Q: What does r²SCAN give for NaYFe2C4 (Amm2, no. 38)?
A: The density is 4.46 g/cm³, the energy above competing phases is 211 meV/atom, the cohesive energy is 5.57 eV/atom and the states at Fermi level is 0.34 per eV per atom.

Q: What does r²SCAN+rVV10 give for SnSb2Se3S (P21/m, no. 11)?
A: The density is 5.50 g/cm³, the energy above competing phases is 15 meV/atom and the cohesive energy is 3.23 eV/atom.

Q: What does r²SCAN+rVV10 give for Au2GeMoO6 (P-1, no. 2)?
A: The density is 7.78 g/cm³, the energy above competing phases is 92 meV/atom and the cohesive energy is 4.82 eV/atom.

Q: What does r²SCAN give for Ba2MgMoO6 (Fm-3m, no. 225)?
A: The density is 6.14 g/cm³, the energy above competing phases is -38 meV/atom and the cohesive energy is 5.74 eV/atom.

Q: What does r²SCAN give for Y2Ti2Si3 (P21/c, no. 14)?
A: The density is 4.43 g/cm³, the energy above competing phases is 28 meV/atom, the cohesive energy is 5.33 eV/atom and the states at Fermi level is 0.55 per eV per atom.

Task: estimate the r²SCAN result for Ga2B (P-1, no. 2).
Answer: density 5.23 g/cm³, energy above competing phases 86 meV/atom, cohesive energy 3.87 eV/atom and states at Fermi level 0.19 per eV per atom

Q: What does r²SCAN+rVV10 give for In2SbSe5 (P3m1, no. 156)?
A: The density is 5.74 g/cm³, the energy above competing phases is 40 meV/atom, the cohesive energy is 3.18 eV/atom and the states at Fermi level is 0.14 per eV per atom.

Q: What does r²SCAN+rVV10 give for AuGeP (Cc, no. 9)?
A: The density is 8.45 g/cm³ and the cohesive energy is 3.97 eV/atom.

Q: What does r²SCAN+rVV10 give for GaTiAsO6 (P321)?
A: The density is 5.48 g/cm³ and the cohesive energy is 5.38 eV/atom.

Q: What does r²SCAN give for Bi2O3 (I213)?
A: The density is 8.54 g/cm³, the energy above competing phases is 93 meV/atom and the cohesive energy is 3.78 eV/atom.
In the lab, Bi2O3 (P21/c) shows a density of 9.33 g/cm³ (296.45 K) and a cohesive energy of 1735.6 kJ/mol (298 K, standard enthalpy of atomisation).

Q: What does r²SCAN+U give for In2CrO3 (Pm, no. 6)?
A: The density is 6.34 g/cm³ and the states at Fermi level is 0.055 per eV per atom.

Q: What does r²SCAN+rVV10 give for MnSc2HfSe6 (P-31c, no. 163)?
A: The density is 5.62 g/cm³, the energy above competing phases is 11 meV/atom and the cohesive energy is 5.11 eV/atom.